Compound & Space group & experiment & Theory & Result \\
\hline
rhombohedral CaZr$_3$C$_2$N$_2$ & R$\bar{3}$m & - & DFT (r2SCAN) & ρ 5.76 g cm⁻³; decomposition energy (negative if stable) 22 meV per atom; cohesive energy per atom 6.85 eV atom⁻¹; density of states at the Fermi energy 0.09 per eV per atom \\
cubic SnS$_2$ (tin sulfide) & Fd$\bar{3}$m & SnS2 (P-3m1): cohesive energy 3.49 eV per atom (heats of formation); SnS2 (hexagonal, P-3m1): density 4.5 g/cm³ & r2SCAN+rVV10 & ρ 4.36 g cm⁻³; decomposition energy (negative if stable) -84 meV per atom; cohesive energy per atom 3.73 eV atom⁻¹ \\
orthorhombic CsSi$_{27}$Sb$_3$ & Pmma & - & DFT (r2SCAN) & ρ 2.91 g cm⁻³; decomposition energy (negative if stable) 20 meV per atom; cohesive energy per atom 4.36 eV atom⁻¹ \\
tetragonal SrCu$_2$SiSe$_4$ & I$\bar{4}$2m & - & r2SCAN+rVV10 & ρ 5.16 g cm⁻³; decomposition energy (negative if stable) 47 meV per atom; cohesive energy per atom 4.06 eV atom⁻¹ \\
orthorhombic AlIrV$_2$O$_8$ (aluminum iridium vanadium oxide) & Cmm2 & - & r2SCAN+U & ρ 6.42 g cm⁻³; decomposition energy (negative if stable) 71 meV per atom; density of states at the Fermi energy 0.02 per eV per atom \\
Y5TaWO12 & C2 & - & DFT (r2SCAN) & ρ 6.56 g cm⁻³; decomposition energy (negative if stable) 37 meV per atom; cohesive energy per atom 7.22 eV atom⁻¹ \\
rhombohedral RbIO$_3$ & R3m & density 4.471 g/cm³ (305 K) & DFT (r2SCAN) & ρ 4.62 g cm⁻³; decomposition energy (negative if stable) -115 meV per atom; cohesive energy per atom 3.11 eV atom⁻¹ \\
Pd6AsS & C2 & - & hybrid DFT (HSE06) & ρ 10.28 g cm⁻³; decomposition energy (negative if stable) 39 meV per atom \\
Ti5Re3OsPd & P4mm & - & DFT (r2SCAN) & ρ 12.09 g cm⁻³; decomposition energy (negative if stable) 10 meV per atom; cohesive energy per atom 6.41 eV atom⁻¹; density of states at the Fermi energy 0.59 per eV per atom \\
hexagonal Mg$_4$PoSe$_3$ & P$\bar{6}$m2 & - & DFT (r2SCAN) & ρ 5.00 g cm⁻³; decomposition energy (negative if stable) 88 meV per atom; cohesive energy per atom 3.29 eV atom⁻¹ \\
monoclinic Ba$_3$Te$_2$O$_7$ & C2/c & - & DFT (r2SCAN) & ρ 5.98 g cm⁻³; decomposition energy (negative if stable) 95 meV per atom; cohesive energy per atom 4.71 eV atom⁻¹ \\
cubic La$_3$ThN$_4$ (lanthanum thorium nitride) & Pm$\bar{3}$m & - & DFT (r2SCAN) & ρ 8.05 g cm⁻³; decomposition energy (negative if stable) 41 meV per atom; cohesive energy per atom 6.20 eV atom⁻¹; density of states at the Fermi energy 0.19 per eV per atom \\
CsScReIr4Ge2 & P4/mmm & - & DFT (r2SCAN) & ρ 11.39 g cm⁻³; cohesive energy per atom 5.74 eV atom⁻¹; density of states at the Fermi energy 0.352 per eV per atom \\
cubic K$_2$DyReO$_6$ (potassium dysprosium rhenium oxide) & Fm$\bar{3}$m & - & PBE0 & ρ 6.22 g cm⁻³; decomposition energy (negative if stable) 49 meV per atom \\
hexagonal Ta$_6$In$_3$C$_4$ (tantalum indium carbide) & P$\bar{6}$m2 & - & DFT (r2SCAN) & ρ 12.75 g cm⁻³; decomposition energy (negative if stable) 29 meV per atom; cohesive energy per atom 7.09 eV atom⁻¹; density of states at the Fermi energy 0.32 per eV per atom \\
KSn2Sb2 & C2/m & - & r2SCAN+rVV10 & ρ 5.18 g cm⁻³; density of states at the Fermi energy 0.219 per eV per atom \\